Computed values

CuMg12BS14 (space group P1) | r2SCANh | computed electronic band gap: 3.02 eV
La2NbVO6 (space group P2_1/c, No. 14) | r²SCAN | ΔH_f: -3.22 eV atom⁻¹
Cs6PdI4 (space group R-3c, No. 167) | HSE06 | computed electronic band gap: 1.74 eV
TlPaO3 (space group Pm-3m, No. 221) | r2SCAN+rVV10 | ΔH_f: -2.97 eV atom⁻¹